According to rev-vdW-DF2, the band of the bend of GeH bonded to three Ge (2 modes per cell) at the reacting site after the step AsH3(g) → AsH2* + H* (at the two atoms of one dimer (bare Ge and bare Ge)) on (2×1) reconstruction of clean Ge(001) (2.6 nm² per periodic cell) (remark: the product may have lower forms) has an intensity-weighted band center in the harmonic approximation of 517 1/cm.
At the HSE06 level, the (N<sub>O</sub> + V<sub>Al</sub>) complex in θ-Al<sub>2</sub>O<sub>3</sub> in C2/m (charge 0, spin 1, on the Al site with 4 O at a mean 1.77 Å and the O site with 3 Al at a mean 1.83 Å, about Cs symmetry, nucleus: Al with 6 O at 1.89 to 1.98 Å, part of the defect, 3.75 Å from the atom with the most spin) (remark: the isotropic part lacks core polarization) shows an isotropic component of the aluminum-27 hyperfine interaction of -0.07 MHz and an axial part b of the aluminum-27 hyperfine interaction (A∥ = A<sub>iso</sub> + 2b) of 0.36 MHz.